r2SCAN meta-GGA gives a neutral vacant N site in UZr2N3 (uranium zirconium nitride) [Pnma, No. 62] a total magnetic moment change ΔM upon vacancy formation of 0.84 μB. vdW-DF-cx predicts that Ta2CTe2 [P-3m1, No. 164] has a formation energy from the elements of -0.53 eV per atom. r²SCAN+rVV10 predicts that the (010) surface of K2SnTe3 [Cmce] has a surface energy per unit area of 0.30 J/m^2. HSE06 hybrid DFT predicts that a neutral S vacancy in PtSiS [Pca21] has a total magnetic moment change ΔM upon vacancy formation of 0.00 μB. r²SCAN+U (on a learned potential's structures, which DFT didn't relax again where its forces were small, with any size correction from that potential's own relaxations) predicts that Na3Cu2FeO6 (sodium copper iron oxide) [C2/m, No. 12] (ion: Na, by: vacancy, directions: 1) (remark: here with no correction for the supercell's size) has an activation energy for sodium migration by the vacancy mechanism along the most favourable path of 0.82 eV. HSE06 hybrid DFT gives CrSi23O48 [P1, No. 1] a calculated lowest direct bandgap of 4.19 eV. HSE06+D3 gives Ag2HgGeTe2Se2 [C2, No. 5] a mean atomic volume of 27.5 Å^3/atom. r²SCAN+rVV10 predicts that Sc7Hg2Te2 (scandium mercury telluride) [Imm2, No. 44] (remark: the magnetic order is undecided) has a magnetic moment of 0.18 μ_B/atom.